Ta$_4$Bi$_3$SbO$_{16}$ (P2/c) by r2SCAN meta-GGA → density 8.65 g/cm³, energy above competing phases 0 meV/atom, cohesive energy 6.04 eV/atom